Compound, Symmetry, Functional, Remark, net spin moment [μB/atom]
EuZnSi, P63/mmc, r²SCAN, -, 2.3
KCr3V2S8, C2/m, r²SCAN, the magnetic order is undecided, 0.5
AlVO4 (aluminum vanadate), P21/c, r²SCAN, -, 0.0
TiPdSb4, I422, r²SCAN, -, 0.0
Sb8Te9, R-3m, r2SCAN+rVV10, -, 0.0
RbScOF2, I4/mmm, GGA-PBE, -, 0.0
PdAu2Cl4, C2/m, r2SCAN+rVV10, -, 0.0
Na6Ni3O10, C2/m, r²SCAN, -, 0.1
K2SiSe3, C2/m, r2SCAN+rVV10, -, 0.0
Cs2Rb2OBr2, I4/mmm, r2SCAN+rVV10, -, 0.0
PbLuAuSe3, P-1, rev-vdW-DF2, -, 0.0
stannite silver zinc tin sulfide, -, r2SCAN+rVV10, -, 0.0
MgZrOsSn, F-43m, r²SCAN, -, 0.0
LuCu2O4, I41/a, r²SCAN, -, 0.0
Y2BiSe3I3, Pmmn, r2SCAN+D4, -, 0.0
GdPdTl, P-62m, r²SCAN, -, 2.5
TlCuCrF6, C2/c, r2SCAN+rVV10, -, 0.0
LuTaN2, P63/mmc, r²SCAN, -, 0.0
Ba2NiSi3, P-62m, GGA-PBE, -, 0.0
USb2O6, C2/m, r²SCAN, -, 0.0
NdCuGa3, I4mm, r²SCAN, 4f moments left out, 0.0
MnSbF8, C2/c, r2SCAN+U, the magnetic order is undecided, 0.0
Ba2Cu5O6Br2, Imm2, r2SCAN+rVV10, the magnetic order is undecided, 0.1
Li4NbS2Cl3, R3m, HSE06+D3, -, 0.0